DFT results

lanthanum-doped zinc blende GaN, 16.7 at.% on the cation sublattice (no applied stress, one SQS realization with cell contents Ga40La8N48) was studied in r2SCAN+rVV10 (remark: not checked against measurements), where its E − E_wz equals 39.2 meV per formula unit.

the product complex of the gas-phase silylation Cu(P(CH3)3)(acac) + SiH4 → Cu(P(CH3)3)(SiH3) + Hacac (singlet; Hacac: acetylacetone (enol), acac: acetylacetonate) was studied in PW6B95-D3(BJ)//ωB97X-D3(BJ) (remark: not checked against measurements), where its relative enthalpy at 298 K (vs. separated reactants) equals 38.2 kJ mol⁻¹.

Within PBEsol (partly with r2SCAN force constants) + T-matrix, a Cr_Ge center in diamond-cubic Ge (q = -1, 3 unpaired spins) (remark: not checked against measurements; leaves out scattering by the defect's spin or reorientation; from a small supercell, whose images affect the defect strongly; the host's gap nearly or wholly closes in this functional) is found to have a resonant frequency of phonon–defect scattering of 1.0 THz.

The reaction H* + H* → H2(g) (recombinative desorption) at neighbouring atoms of two dimers in one row (Si-H and Si-H) on Si0.5Ge0.5(001)-2×1:H (2.46 nm² supercell) was studied in transition-state theory on rev-vdW-DF2//r2SCAN+rVV10 (remark: r2SCAN+rVV10 missed its lab check on barriers; one random arrangement of the alloy), where its log10 of k in 1/s for the activated step at a temperature of 400 °C equals -1.3, its log10 of k in 1/s for the activated step at a temperature of 600 °C equals 2.3, its log10 of k in 1/s for the activated step at a temperature of 800 °C equals 4.5 and its log10 of k in 1/s for the activated step at a temperature of 1000 °C equals 6.1.

Within DD-RSH-CAM, a Pd_i center in bixbyite In2O3 (remark: a lower state may be missing; a charge may not be stable; this method missed its lab check on levels) is found to have an emission bandwidth at room temperature for electron capture by a center of charge +3 of 0.77 eV.

The reaction P-O + HF → P-F + H-O of one molecule with one P-O bond in P-doped amorphous SiO2 (PSG) with eight Si atoms for every P atom (simulation cell Si32P4O74) (attack on P with 4 O ligands, at one bond of length 1.58 Å selected for a low TS, leaving O attached to 1 P and 1 Si at 137° relative to the bond) was studied in rev-vdW-DF2 on r2SCAN+rVV10 geometries (remark: the same calculation in r2SCAN+rVV10 missed its lab check on reaction energies; the glass is a bond-switching model), where its reaction energy ΔE referenced to the isolated molecule and the bare glass, negative if favorable equals -0.53 eV.

Mo(CO)6 adsorbed on a full inhibitor layer of acetic acid (bound by AcOH → C2H3O2* + ½ H2; 7.4 per nm²) on bare W(110) (1.48 nm² cell) was studied in r2SCAN+rVV10 (remark: not checked against measurements), where its non-dissociative adsorption energy (negative if bound) equals -0.39 eV.

Within r2SCAN+rVV10, the reaction O-SiMe3* + AlCl3 → O-AlCl2* + SiMe3Cl (inhibitor's displacement; following O-H* + SiMe3(NMe2) → O-SiMe3* + HNMe2; the grafted Si is bonded to one O of the surface) on silanol-terminated SiO2(101) in the α-cristobalite structure, α_OH = 4.9 OH/nm² (single silanols only) (1.63 nm² supercell) (remark: not checked against measurements; other bonds change too) is found to have a net reaction energy including product desorption, from separated reactants to separated products of -0.87 eV, a ΔE_rxn from the separated reactants to the adsorbed products, prior to desorption of -1.47 eV and an E_des of the gaseous product of 0.60 eV.